Calculated properties

WC predicts that the (10-10) surface of BaNiGa2 (R-3m) (7.2 Å film) has an electronic density of states near the Fermi level (within about 0.2 eV) of 0.834 states/eV per atom.